Within r2SCAN+rVV10, Li3PoF [Pm-3m, No. 221] is found to have a magnetic moment of 0.00 Bohr magnetons per atom. The (331) surface of TiFeIrAl [F-43m] (no spin) was studied in DFT-r2SCAN (remark: may be polar), where its γ_surf equals 3.14 J m-2. Within DFT-r2SCAN, orthorhombic Al2W3O12 is found to have a B0 of 54 GPa. Within DFT-r2SCAN, MgCu4P2 [R-3m] is found to have a B0 of 107 GPa.